{"compound": "gas-phase dissociative ionization e⁻ + Co(CO)(NO)(SMe2) → Co(CO)(NO)⁺ + Me2S + 2 e⁻", "method": "ωB97M-V//ωB97X-D3(BJ)", "remark": "not checked against measurements; spin-contaminated", "Eth (thermochemical, 0 K) [eV]": 8.36}
{"compound": "gas-phase reaction Al(N(CH3)2)(C2H5)2 → Al(N(CH3)2)(C2H5)(CH2) + CH3", "method": "a collision-limit estimate on r²SCAN-D4//PBE0-D3(BJ) with Lindemann falloff", "remark": "not checked against measurements", "log10 of the upper-bound first-order rate constant (s⁻¹) at 300 °C under 100 Pa of N2": -9.2}
{"compound": "monoclinic HZO", "space_group": "Pc, #7", "system": "vacancy-vacancy pair (V_O–V_O), ordered phase of the alloy, minimum-energy defect configuration at each q", "method": "DFT-r2SCAN", "remark": "the pair may not be bound; its two charges lie on unlike sites or axes; not checked against measurements", "(+4/+2) transition level above the valence band [eV]": 2.91, "pressure dependence of the (+4/+2) level above EV, d(ET − EV)/dP [meV/GPa]": -6, "pressure coefficient of the (+4/+2) transition level relative to the conduction band, as depth below the CBM [meV/GPa]": 19}
{"compound": "Co(CH3CH(CH3)NCHCNCH(CH3)CH3) adsorbed on Co/Si-terminated CoSi(100) precovered with 12.8 Si per nm²", "system": "slab cell with a surface area of 1.56 nm²", "method": "rev-vdW-DF2", "minimum bond length from adsorbed-species cobalt to surface silicon [angstrom]": 2.22, "nearest-neighbour distance from adsorbate Co to surface Co [angstrom]": 2.70, "minimum bond length from adsorbed-species nitrogen to surface silicon [angstrom]": 1.83, "longest C-C bond length in the adsorbate [angstrom]": 1.53, "longest C–N bond in the adsorbed species [angstrom]": 1.49, "d(Co–C) in the adsorbate [angstrom]": 1.89}
{"compound": "shorted metal-ferroelectric-metal structure of Pca2_1 Hf0.5Zr0.5O2(111) with Ru(0001) as top and bottom electrodes", "system": "6 cation planes thick, ordered alloy, hcp Ru strained to fit the film, abrupt single-domain model, polarization counted from cubic fluorite, with Ta in place of all the outermost cations and 1/2 O added for each outermost cation at its top interface, at the bottom electrode", "method": "LDA on r²SCAN+rVV10 geometries", "remark": "the same calculation in r2SCAN+rVV10 missed its lab check; includes any change in the interface's bonding", "ΔφBn on switching P from pointing toward the electrode to pointing away from it [eV]": -0.32}
{"compound": "the reaction CHOH* → CH* + OH* on Si-terminated C54-TiSi2(111)", "method": "rev-vdW-DF2", "remark": "not checked against measurements", "reaction energy E_rxn, non-interacting separate adsorbates [eV]": -1.58}
{"compound": "Lu-substituted wurtzite GaN (8.33% cation-site substitution)", "system": "fully relaxed, single Ga44Lu4N48 SQS, single domain", "method": "DFT-PBEsol", "remark": "not checked against measurements", "piezoelectric tensor component e33 [C/m²]": 0.98, "piezoelectric tensor component e31 [C/m²]": -0.47, "piezoelectric tensor component e15 [C/m²]": -0.28, "piezoelectric modulus e31,f of a laterally clamped film [C/m²]": -0.78}
{"compound": "wurtzite BeO", "space_group": "P63mc", "system": "B on Be's site next to a vacancy of Be, charge +1, C1 symmetry, local vibrational mode: the only one, mainly a stretch of O-B", "method": "HSE06 at r²SCAN's lattice", "remark": "its lab check passed, but had no case like this; may lie within the host's longitudinal optical band", "harm. freq. [cm-1]": 1128}
{"compound": "gas-phase ion-pair formation e⁻ + BiMe2 → BiMe⁺ + CH3⁻ + e⁻", "method": "CCSD(T)//ωB97X-D3(BJ)", "remark": "not checked against measurements", "Eth (thermochemical, 0 K) [eV]": 9.11}
{"compound": "Si(111), with one CH3 on each top Si atom", "system": "band of the rock of CH3 bonded to Si (18 modes per cell), 1.2 nm² cell", "method": "DFT-PBEsol", "remark": "not checked against measurements", "IR band intensity per simulation cell (electric field along the surface normal) [km/mol]": 0.0}
{"compound": "the gas-phase dissociation ZrCp(NH2)3⁻ → Zr(NH2)3⁻ + Cp", "method": "ωB97M-V//ωB97X-D3(BJ)", "remark": "not checked against measurements; more diffuse functions might bind the anion more; the ion is at best metastable", "0 K dissociation energy [eV]": 3.64}
{"compound": "Si2Cl6 adsorbed on bare rutile SnO2(110)", "system": "coverage 0.78 per nm², reacted: split into SiOCl3 (with O from the surface, unbound), SiCl2 (on O) and Cl (on Sn), 1 Si-Si and 1 Si-Cl bonds opened", "method": "RPBE-D3//r²SCAN+rVV10", "remark": "not checked against measurements; electrons probably enter the slab's conduction band, so it's sensitive to the cell and method; depends on the slab's thickness; other products may be lower", "ΔE_ads, reactive, from the gas phase (exothermic < 0) [eV]": -4.59}
{"compound": "pristine platinum (111) substrate", "system": "C atom (in C10H9Ru; bonded to 2 C and Ru, and to Pt of the surface) of the adsorbed product of the step RuCp2 → C10H9Ru* + H* (RuCp2 dissociates at a C-H bond of a ring), at a coverage of 0.94/nm²", "method": "RPBE ΔSCF on r²SCAN+rVV10 geometries", "remark": "its lab check passed, but had no case like this; the program warned about the relaxation's electronic state; the product may have lower forms", "binding energy of the C 1s photoemission line (zero at the Fermi level, calibrated using one measured line) [eV]": 284.30}
{"compound": "polar orthorhombic (Pca21) ZrO2 with Ba on 3.12% of the cation sites and compensating vacancies on 1.56% of the O sites", "system": "(001) film at -1% biaxial strain, one quasi-random Zr31BaO63 cell", "method": "DFT-PBEsol", "remark": "not checked against measurements", "calculated band gap (counting any defect levels) [eV]": 3.73}
{"compound": "S at the grain boundary of a Σ3 (112)[1-10] symmetric tilt bicrystal of fcc Cu", "system": "Cu-site substitution, solute areal density 6.39 nm⁻²", "method": "PBEsol + Landauer transport", "remark": "the same calculation in r2SCAN missed its lab check on pure metals' clean boundaries; may not be converged", "added area-specific resistance vs. the undoped boundary [fΩ m²]": 0.52, "specific resistance (resistance × area) [fΩ m²]": 0.624, "average reflection probability R [%]": 41.3, "G/A (Landauer) [×10¹⁵ S/m²]": 0.6620}
{"compound": "cubic cesium silver gold chloride Cs2AgAuCl6", "space_group": "Fm-3m, #225", "system": "r2SCAN lattice parameters and atomic positions", "method": "PBEsol + Boltzmann transport with a constant mean free path", "remark": "not checked against measurements; without dispersion, so weakly bound layers or chains may lie too far apart", "transverse orbital magnetoresistance Δρ/ρ at Bλ = 100 T nm (averaged over three axes) [%]": 2.3, "transverse orbital magnetoresistance Δρ/ρ at Bλ = 1000 T nm (averaged over three axes) [%]": 45, "orbital magnetoresistance with field parallel to current (average of three axes, B times mean free path = 100 T nm) [%]": 0.48, "orbital magnetoresistance with field parallel to current (average of three axes, B times mean free path = 1000 T nm) [%]": 7.2}
{"compound": "Ge(SiH3)(OH)2-SiH3 + HF2⁻ + NH4⁺ reaction (aqueous, Ge-Si cleavage, SiGe cluster model)", "system": "associative route in 1 M pre-associated etchant with 3 extra explicit solvent waters", "method": "ωB97M-V/C-PCM//B3LYP-D4", "remark": "this method missed its lab check", "product-complex free energy at 25 °C, referenced to the free reactants [kJ mol⁻¹]": -30.9}
{"compound": "bare CoSi2(111), ending in a Si-Co-Si trilayer", "system": "surface Co atom (bonded to 7 Si, and to Si of the adsorbate; 0.5 Å below the adsorbate-free surface's top heavy atom) beside reacted SiH2(NHtBu)2 (split into C8H21N2Si (on Co and Si) and H (on Co and Si)), coverage 0.91 per nm²", "method": "PBEsol ΔSCF on r²SCAN+rVV10 geometries", "remark": "its lab check passed, but had no case like this; other products may be lower", "ΔBE(Co 2p3/2) vs. the substrate peak [eV]": 0.15}
{"compound": "OH⁺ + Si(OH)2 + 2e⁻ fragmentation channel of gas-phase Si(OH)3 under electron impact", "method": "PBE0-D3(BJ)//ωB97X-D3(BJ)", "remark": "not checked against measurements", "Eth (thermochemical, 0 K) [eV]": 16.39}
{"compound": "SiH3* on O-precovered Mo(110), 10.7 O nm⁻²", "system": "slab cell with a surface area of 1.12 nm²", "method": "optB88-vdW//rev-vdW-DF2", "remark": "the same calculation in rev-vdW-DF2 missed its lab check on clean surfaces; the layer rearranges into a higher form than its reference, and a lower one may exist; an adsorbed state may be short-lived; the layer has a lower arrangement that the search missed", "formation energy relative to SiH4(g) and H2(g) [eV]": -0.99, "adsorption energy difference from the bare surface (positive if weaker) [eV]": 0.96}
{"compound": "the aqueous cleavage of the Si-Si bond of Si(SiH3)(OH)2-SiH3 (a cluster model of silicon) by H2F3⁻", "system": "3 further explicit waters, etchant at 1 mol/L, associative path", "method": "PBE0-D3(BJ)/SMD//B3LYP-D4", "remark": "this method missed its lab check", "G(reactant complex) − G(separated reactants) at 25 °C [kJ mol⁻¹]": 7.9, "ΔG‡(TS1) relative to separated reactants (Si–F formation + 3 H transfers, 25 °C) [kJ mol⁻¹]": 48.8, "ΔG(INT) vs. separated reactants (adduct, 25 °C) [kJ mol⁻¹]": 32.6, "Gibbs free energy of TS2 (Si–Si cleavage with 4 H transfers) relative to the separated reactants at 25 °C [kJ mol⁻¹]": 54.1, "product-complex free energy at 25 °C, referenced to the free reactants [kJ mol⁻¹]": -95.1}
{"compound": "tetragonal hafnium orthosilicate", "space_group": "I41/amd, #141", "system": "vacancy-H pair (V_Hf–H_i), charge 0, spin 1/2, about C1 symmetry, nucleus: O with 1 Si at 1.63 Å and 2 Hf at 2.11 to 2.29 Å, 2.82 Å from the atom with the most spin", "method": "DFT-HSE06", "remark": "this charge is never the stable one", "p-orbital spin population in the atom's PAW sphere [electrons]": 0.020}
{"compound": "F-covered amorphous SiO2 (4.1 F nm⁻²)", "system": "band of the symmetric Si-F stretch of F bonded to Si (one mode per cell), 1.5 nm² per periodic cell", "method": "r²SCAN+rVV10", "remark": "not checked against measurements; one small patch, and a learned potential made the glass", "IR band intensity per simulation cell (electric field along the surface normal) [km/mol]": 3.2}
{"compound": "HF-promoted aqueous-phase hydrolysis of the Si-O linkage in the Si(OH)F2-OSiH3 cluster representing SiO2", "system": "3 additional explicit water molecules, 1 M etchant, associative mechanism", "method": "PBE0-D3(BJ)/SMD//B3LYP-D4", "remark": "this method missed its lab check", "G(reactant complex) − G(separated reactants) at 25 °C [kJ mol⁻¹]": 16.5, "G_rel of the 1st TS (forming Si–O bond, 25 °C, zero at separated reactants) [kJ mol⁻¹]": 45.7, "ΔG for forming the first intermediate, an adduct, from the separate reactants at 25 °C [kJ mol⁻¹]": 29.7, "Gibbs free energy of TS2 (3 H transfers) relative to the separated reactants at 25 °C [kJ mol⁻¹]": 44.6, "Gibbs free energy of the second intermediate (adduct) relative to the separated reactants at 25 °C [kJ mol⁻¹]": 37.8, "Gibbs free energy change at 25 °C from the isolated reactants to the third transition state (transfer of hydrogen) [kJ mol⁻¹]": 51.2}
{"compound": "electron-impact fragmentation of SnCl2I gas into the cation SnCl2⁺ and the atomic anion I⁻", "method": "ωB97M-V//ωB97X-D3(BJ)", "remark": "not checked against measurements", "Eth (thermochemical, 0 K) [eV]": 7.71}
{"compound": "clean (100)-oriented TiN surface", "system": "reaction [C4H7O]* + RuCp2 → C5H5* + [C4H7O]Ru(C5H5)* (RuCp2 = bis(cyclopentadienyl)ruthenium) at a full inhibitor layer of butanal (bound by butanal → C4H7O* + ½ H2; 5.6 per nm²), 1.78 nm² surface unit cell, gas-phase pressure of 10 Pa", "method": "transition-state theory on optB88-vdW//r²SCAN+rVV10", "remark": "not checked against measurements; from a constrained structure, not a true saddle; the final products' energy is unknown; with estimated vibrations", "log10(r_net / s⁻¹) per site at 150 °C, competing reactions neglected": -58.4, "log10(r_net / s⁻¹) per site at 250 °C, competing reactions neglected": -47.2, "log10(r_net / s⁻¹) per site at 350 °C, competing reactions neglected": -39.6}
{"compound": "CH3OH* → CH3O* + H* on Rh(111) precovered with 6.0 Cl/nm²", "system": "slab cell with a surface area of 1.01 nm²", "method": "optB88-vdW//rev-vdW-DF2", "remark": "not checked against measurements", "reaction energy E_rxn, non-interacting separate adsorbates [eV]": 0.55}
{"compound": "polar orthorhombic (Pca21) ZrO2 with Y on 6.25% of the cation sites, Gd on 6.25% of the cation sites and compensating vacancies on 3.12% of the O sites", "system": "stress-free, one quasi-random Zr28Y2Gd2O62 cell", "method": "DFT-r2SCAN", "remark": "a more distorted form of the stress-free polar phase is lower", "⟨ε^S⟩, static relative permittivity": 26.5, "static relative permittivity εr along the long axis a at constant strain": 21.2, "static dielectric constant along b at fixed strain": 26.6, "static relative permittivity εr along the polar c-axis at constant strain": 31.9}
{"compound": "amorphous phase of In-Ga-Zn-O with 3:1:1 cation stoichiometry", "system": "O atom (bonded to 3 In and 1 Ga at 1.88 to 2.33 Å), quenched structure 1, no defects", "method": "LAK on r²SCAN geometries", "remark": "such values missed their lab check; a learned potential made the glass", "¹⁷O quadrupole coupling constant (C_Q) [MHz]": 3.18}
{"compound": "monoclinic (P21/c) Hf0.5Zr0.5O2 with In on 12.5% of the cation sites and Nb on 12.5% of the cation sites", "system": "stress-free, one quasi-random Hf12Zr12In4Nb4O64 cell", "method": "DFT-PBEsol", "remark": "not checked against measurements", "ε∞ (mean)": 5.34}
{"compound": "Tl-doped Ge (Fd-3m, 3.4×10²⁰ cm⁻³, 0.781 at.% substitutional Tl)", "system": "periodic neutral impurities, r2SCAN lattice of the undoped host, spin-orbit coupling neglected, conduction band minimum taken at the L point", "method": "LAK on r²SCAN geometries", "remark": "not checked against measurements", "ratio of doped to pristine band group velocity at the Fermi level, with supercell folding corrected for": 0.95, "unfolded spectral weight at the Fermi wave vector kF [%]": 80, "Tl contribution to the band at the Fermi level [%]": 4.9, "contribution of the replaced host atom to the band at the Fermi surface before doping [%]": 0.8}
{"compound": "sublimation 1/4 Zn4(dmae)4(Me)4(s) → ZnC5H13NO(g)", "system": "molecular crystal in the P42/n structure, primitive cell of 2 formula units", "method": "r²SCAN-D4//rev-vdW-DF2", "remark": "the same calculation in rev-vdW-DF2 missed its lab check on differences between like compounds", "ΔE_sub (static, no vibrations) [kJ mol⁻¹]": 136.8, "latent heat of sublimation at 298 K [kJ mol⁻¹]": 132.0}